Computed values

LAK gives MoLiS2 (R-3m) (remark: doubtful: it includes the strain energy of another functional's geometry) a formation energy from the elements of -0.88 eV atom⁻¹.

DFT (PBEsol) gives nickel oxide (R-3m) (-1.5% strain applied along the [11-20] axis) a magnetic moment of 0.00 μ_B/atom.

DFT (r2SCAN) predicts that PdCuNa4F8 (P-1) (under biaxial strain of +1.6% in the (100) plane) has a volume of 12.7 Å³ per atom.

SevenNet-l3i5 (machine-learned potential) predicts that MoTiN (I41md) has a formation energy from the elements of -0.92 eV atom⁻¹.

PBE+D3(BJ) gives Zn2MgO3 (Cmc21) (under biaxial strain of +1.5% in the (001) plane) an electron effective mass m* of 0.23 m0.

SevenNet-l3i5 (machine-learned potential) gives SnPbCs2Br6 (P4/mmm) (P4/mmm chemical order, 33% hetero-pairs) a volume of 42.2 Å³ per atom.

DFT (LDA) gives a free-standing 2D crystal of AlCrBr6 a VBM depth below vacuum of 6.63 eV.

DFT (PBEsol) predicts that ScMg4Na (F-43m) (+2.4% strain applied along the [111] axis) has a calculated Eg of 0.00 eV.